DFT results

| crystal | functional | remark | result |
|---|---|---|---|
| Zr adatom on Al(100) | transition-state theory on r²SCAN+rVV10 | this method missed its lab check on barriers; the prefactor is assumed, and may be tenfold off | rate constant k_ex(25 °C) per path for exchange with a surface atom 1.6e+07 s⁻¹; rate constant k_ex(100 °C) per path for exchange with a surface atom 1.9e+08 s⁻¹; rate constant k_ex(250 °C) per path for exchange with a surface atom 3.1e+09 s⁻¹; rate constant k_ex(400 °C) per path for exchange with a surface atom 1.5e+10 s⁻¹ |
| Pd adatom on Rh(110) | transition-state theory on r²SCAN+rVV10 with PBEsol's prefactor | this method missed its lab check on barriers; the slab's magnetism may be an artefact; the prefactor is assumed, and may be tenfold off | rate constant k_ex(25 °C) per path for exchange with a surface atom 1.1e-05 s⁻¹; rate constant k_ex(100 °C) per path for exchange with a surface atom 0.033 s⁻¹; rate constant k_ex(250 °C) per path for exchange with a surface atom 290 s⁻¹; rate constant k_ex(400 °C) per path for exchange with a surface atom 44000 s⁻¹ |
| single W adatom on the Ru_0.75Mg_0.25 top layer of Ru(0001) | transition-state theory on RPBE with PBEsol's prefactor | not checked against measurements; the added element's arrangement is assumed; the prefactor is assumed, and may be tenfold off | rate constant k_ex(25 °C) per path for exchange with a surface atom 1.4e-35 s⁻¹; rate constant k_ex(100 °C) per path for exchange with a surface atom 4.7e-26 s⁻¹; rate constant k_ex(250 °C) per path for exchange with a surface atom 3.4e-15 s⁻¹; rate constant k_ex(400 °C) per path for exchange with a surface atom 3.5e-09 s⁻¹ |
| a single Nb adatom on Cu(110) | transition-state theory on RPBE with r²SCAN+rVV10's prefactor | the same calculation in r2SCAN+rVV10 missed its lab check on barriers; the adatom is metastable, as it's lower once it enters or rearranges the surface; functionals disagree on its spin; the prefactor is assumed, and may be tenfold off; only a scale, as the barrier is under 3 kT | rate constant k_ex(250 °C) per path for exchange with a surface atom 1.7e+11 s⁻¹; rate constant k_ex(400 °C) per path for exchange with a surface atom 3e+11 s⁻¹ |
| Pd adatom on Pt(100) | transition-state theory on PBEsol with r²SCAN+rVV10's prefactor | the same calculation in r2SCAN+rVV10 missed its lab check on barriers; the prefactor is assumed, and may be tenfold off | rate constant k_ex(25 °C) per path for exchange with a surface atom 0.22 s⁻¹; rate constant k_ex(100 °C) per path for exchange with a surface atom 92 s⁻¹; rate constant k_ex(250 °C) per path for exchange with a surface atom 92000 s⁻¹; rate constant k_ex(400 °C) per path for exchange with a surface atom 4.2e+06 s⁻¹ |